Simulation summary

Si2Cl6 adsorbed on a full inhibitor layer of (dimethylamino)trimethylsilane (bound by SiMe3(NMe2) + H* → SiC3H9* + C2H7N; 2.8 per nm²), less one molecule per cell, on OH-terminated amorphous SiO2 (4.1 OH nm⁻²) (1.45 nm² cell) was studied in optB88-vdW//r2SCAN+rVV10 (remark: not checked against measurements; one patch of a glass that a learned potential made; the slab has a lower form), where its energy of molecular adsorption, with negative values meaning bound equals -0.81 eV.